According to HSE06, Cs<sub>2</sub>I<sub>6</sub>KLa in #225 (remark: doubtful) has a harmonic average of the effective mass of holes over crystal directions of 1.405 mₑ.
According to PBEsol, AlCuO<sub>8</sub>W<sub>2</sub> in #15 has a harmonic average of the effective mass of holes over crystal directions of 2.485 mₑ, an isotropic shear modulus μ (Hill approximation) of 73.56 GPa, a Hill-averaged Young's modulus of 193.7 GPa, a highest Γ-point phonon frequency of the simulation cell of 875.2 1/cm, a polycrystalline Poisson's ratio ν (Hill average) of 0.317 and an aggregate compressional wave velocity V<sub>P</sub> of 5.914 km/s.
At the r²SCAN level, BaHCl2 in P2/m (remark: doubtful) shows a harmonic average of the effective mass of holes over crystal directions of 1.398 mₑ.
At the LDA level, BaPtF<sub>6</sub> (barium hexafluoroplatinate) in #166 (remark: doubtful) shows a harmonic average of the effective mass of holes over crystal directions of 6.589 mₑ.
At the LDA level, ordered AlP<sub>0.6</sub>As<sub>0.4</sub> in #5 shows a harmonic average of the effective mass of holes over crystal directions of 0.304 mₑ.
At the r²SCAN level, AgLuSSe in #166 shows a harmonic average of the effective mass of holes over crystal directions of 0.969 mₑ.
According to AM05, Ga3Al2PAs4 in R3m has a harmonic average of the effective mass of holes over crystal directions of 0.161 mₑ.
According to PBEsol, AgSScSe in #160 has a harmonic average of the effective mass of holes over crystal directions of 0.360 mₑ, an isotropic shear modulus μ (Hill approximation) of 20.48 GPa, a Hill-averaged Young's modulus of 56.22 GPa, an elastic stiffness coefficient c<sub>11</sub> of 100.3 GPa and an elastic stiffness coefficient c<sub>12</sub> of 45.10 GPa.
At the LDA level, Ga<sub>2</sub>N<sub>5</sub>ScY<sub>2</sub> in #160 (remark: doubtful) shows a harmonic average of the effective mass of holes over crystal directions of 4.704 mₑ.
At the LDA level, CCuNO in #63 shows a harmonic average of the effective mass of holes over crystal directions of 0.986 mₑ, an isotropic shear modulus μ (Hill approximation) of 16.76 GPa, a Hill-averaged Young's modulus of 43.72 GPa, a highest Γ-point phonon frequency of the simulation cell of 2154 1/cm and a polycrystalline Poisson's ratio ν (Hill average) of 0.304.
At the mTASK level, Ag<sub>2</sub>Rb<sub>2</sub>S<sub>4</sub>Th in #12 (remark: doubtful) shows a harmonic average of the effective mass of holes over crystal directions of 1.170 mₑ.
At the r²SCAN level, Ag<sub>3</sub>LiS<sub>4</sub>Ti in #215 shows a harmonic average of the effective mass of holes over crystal directions of 0.695 mₑ and a highest Γ-point phonon frequency of the simulation cell of 363.4 1/cm.
At the PBEsol level, Ge<sub>2</sub>LaNbO<sub>8</sub> in #82 shows a harmonic average of the effective mass of holes over crystal directions of 1.389 mₑ, an isotropic shear modulus μ (Hill approximation) of 58.15 GPa, a Hill-averaged Young's modulus of 158.0 GPa, an elastic stiffness coefficient c<sub>11</sub> of 314.1 GPa and an elastic stiffness coefficient c<sub>12</sub> of 165.5 GPa.
At the r²SCAN level, BiCl<sub>6</sub>CsCu<sub>2</sub> in #148 (remark: doubtful) shows a harmonic average of the effective mass of holes over crystal directions of 3.296 mₑ.
According to r²SCAN, NaCd2GaSe4 in Pmn21 has a harmonic average of the effective mass of holes over crystal directions of 0.457 mₑ and a highest Γ-point phonon frequency of the simulation cell of 254.7 1/cm.
At the SCAN level, Al<sub>2</sub>B<sub>2</sub>MgO<sub>7</sub> in #155 (remark: doubtful) shows a harmonic average of the effective mass of holes over crystal directions of 3.703 mₑ.
At the r2SCAN+D3(BJ)-ATM level, Ba<sub>5</sub>MgS<sub>6</sub> in #12 shows a harmonic average of the effective mass of holes over crystal directions of 0.625 mₑ.
At the r2SCAN+D3(BJ) level, AsFSSe<sub>4</sub> in #1 shows a harmonic average of the effective mass of holes over crystal directions of 0.668 mₑ, an isotropic shear modulus μ (Hill approximation) of 7.13 GPa, a Hill-averaged Young's modulus of 18.14 GPa, a highest Γ-point phonon frequency of the simulation cell of 530.6 1/cm and a polycrystalline Poisson's ratio ν (Hill average) of 0.273.
At the PBEsol level, Ba2MgSe2I2 in I4/mmm shows a harmonic average of the effective mass of holes over crystal directions of 0.683 mₑ, an isotropic shear modulus μ (Hill approximation) of 15.85 GPa, a Hill-averaged Young's modulus of 40.98 GPa, an elastic stiffness coefficient c<sub>11</sub> of 65.06 GPa and an elastic stiffness coefficient c<sub>12</sub> of 21.65 GPa.
At the PBEsol level, GeLi<sub>2</sub>S<sub>3</sub>SeSn in #8 shows a harmonic average of the effective mass of holes over crystal directions of 0.589 mₑ, an isotropic shear modulus μ (Hill approximation) of 13.91 GPa, a Hill-averaged Young's modulus of 35.44 GPa, a highest Γ-point phonon frequency of the simulation cell of 395.9 1/cm, a polycrystalline Poisson's ratio ν (Hill average) of 0.274 and an aggregate compressional wave velocity V<sub>P</sub> of 3.460 km/s.
At the r2SCAN+D3(BJ)-ATM level, La2Ti2O7 in C2/m (remark: doubtful) shows a harmonic average of the effective mass of holes over crystal directions of 1.591 mₑ.
According to rVV10, Bi<sub>2</sub>Se<sub>5</sub>Sn in #1 (remark: doubtful) has a harmonic average of the effective mass of holes over crystal directions of 0.576 mₑ.
According to r2SCAN+D3(BJ), GaInLa<sub>2</sub>O<sub>6</sub> in #148 (remark: doubtful) has a harmonic average of the effective mass of holes over crystal directions of 1.498 mₑ.
According to MGGAC, GaSSeTl in #160 has a harmonic average of the effective mass of holes over crystal directions of 0.372 mₑ.
At the r2SCAN-L level, Cs2LiScCl6 in P-3m1 shows a harmonic average of the effective mass of holes over crystal directions of 2.065 mₑ.
At the PBEsol level, AsGaO<sub>3</sub> in #160 shows a harmonic average of the effective mass of holes over crystal directions of 1.567 mₑ, an elastic stiffness coefficient c<sub>11</sub> of 218.5 GPa, an elastic stiffness coefficient c<sub>12</sub> of 125.5 GPa, an elastic stiffness coefficient c<sub>13</sub> of 33.34 GPa and an elastic stiffness coefficient c<sub>33</sub> of 131.6 GPa.
At the r²SCAN level, Mg4BiAsN6 in Cm (remark: doubtful) shows a harmonic average of the effective mass of holes over crystal directions of 1.476 mₑ.
At the HSE06 level, KCoSe2 in R3m (remark: doubtful) shows a harmonic average of the effective mass of holes over crystal directions of 0.593 mₑ.
According to r2SCAN+D3(BJ)-ATM, Br<sub>4</sub>CsGeRb in #107 has a harmonic average of the effective mass of holes over crystal directions of 0.151 mₑ.
According to r2SCAN+D3(BJ), RbNa2LaI6 in R3 (remark: doubtful) has a harmonic average of the effective mass of holes over crystal directions of 3.884 mₑ.
According to rVV10, Br<sub>5</sub>I<sub>3</sub>Mg<sub>2</sub>V<sub>2</sub> in #8 (remark: not the ground state) has a harmonic average of the effective mass of holes over crystal directions of 2.424 mₑ, an isotropic shear modulus μ (Hill approximation) of 10.83 GPa, a Hill-averaged Young's modulus of 27.89 GPa, a highest Γ-point phonon frequency of the simulation cell of 256.4 1/cm, a largest single-site spin moment (m<sub>max</sub>) of 2.654 μ_B and a mixing energy relative to MgVI<sub>4</sub> and MgVBr<sub>4</sub> in the P2/m structure of 6.579 meV/atom.
At the LAK level, K<sub>2</sub>PdCl<sub>4</sub> (potassium tetrachloropalladate(II)) in #123 (remark: doubtful) shows a harmonic average of the effective mass of holes over crystal directions of 2.525 mₑ.